First-principles data

Ni2Cu2Al (space group I4/mmm), +2% biaxial strain in the (001) plane by DFT (r2SCAN) → softest optical mode frequency at q = 0 (negative if unstable) 164.4 cm-1
FrBe2BO3F2 (space group R32) by PET-MAD-S 1.6+D3(BJ) (machine-learned potential) → softest optical mode frequency at q = 0 (negative if unstable) 62.95 cm-1
Y2CN2O2 (space group P63/mmc), +0.75% uniaxial strain along [0001] by DFT (r2SCAN) → softest optical mode frequency at q = 0 (negative if unstable) 24.21 cm-1, orientationally averaged electronic relative permittivity εr,∞ 3.795, directionally averaged long-wavelength refractive index 1.948, refractive index difference ne − no 0.283
Sc2CsRbSe4 (space group P-6m2) by PET-MAD-S 1.6 (machine-learned potential) → softest optical mode frequency at q = 0 (negative if unstable) 41.29 cm-1
Ba2ScSbO6 (space group Fm-3m), +1.5% biaxial strain in the (001) plane by DFT (r2SCAN) → softest optical mode frequency at q = 0 (negative if unstable) 111.2 cm-1, orientationally averaged electronic relative permittivity εr,∞ 4.207, directionally averaged long-wavelength refractive index 2.051, refractive index difference ne − no 0.005
ZnHgCdTe3 (space group Cm) by Stillinger-Weber (force field) → softest optical mode frequency at q = 0 (negative if unstable) 53.61 cm-1
RuNb2 (space group P-3m1), at 6 GPa by DFT (r2SCAN) → softest optical mode frequency at q = 0 (negative if unstable) 177.1 cm-1
MgCd3S2Se2 (space group Fmm2) by DFT (r2SCAN) → softest optical mode frequency at q = 0 (negative if unstable) 53.20 cm-1, lattice thermal conductivity (κxx + κyy + κzz)/3 at 300 K 5.719 W/m·K, orientation-averaged phonon thermal conductivity at 300 K for isotopically pure material 5.858 W/m·K
BiCa2ScO6 (space group R3) by DFT (PBEsol) → softest optical mode frequency at q = 0 (negative if unstable) 169.5 cm-1, orientationally averaged electronic relative permittivity εr,∞ 4.939, directionally averaged long-wavelength refractive index 2.222, refractive index difference ne − no -0.029
VMoTe4 (space group P-6m2), -1.5% uniaxial strain along [1-100] by r²SCAN+rVV10 → softest optical mode frequency at q = 0 (negative if unstable) 22.47 cm-1
Al2YSc2N5 (space group R-3m) by PET-MAD-S 1.6 (machine-learned potential) → softest optical mode frequency at q = 0 (negative if unstable) 103.7 cm-1, κL perpendicular to c at 300 K 8.810 W/m·K
Fe2Pt5Ni (space group I4/mmm), -3.6% biaxial strain in the (001) plane by DFT (PBEsol) → softest optical mode frequency at q = 0 (negative if unstable) 54.02 cm-1
GaIr2Sc (space group Fm-3m), -1% biaxial strain in the (110) plane by hybrid DFT (HSE06) → softest optical mode frequency at q = 0 (negative if unstable) 163.6 cm-1
Sn2Ag (space group R-3m) by hybrid DFT (HSE06) → softest optical mode frequency at q = 0 (negative if unstable) 85.49 cm-1
SnNi5 (space group Cmmm) by SevenNet-l3i5 (machine-learned potential) → softest optical mode frequency at q = 0 (negative if unstable) 107.9 cm-1
Al2S2BrI (space group Pmm2) by MACE-MPA-0+D3(BJ) (machine-learned potential) → softest optical mode frequency at q = 0 (negative if unstable) 62.43 cm-1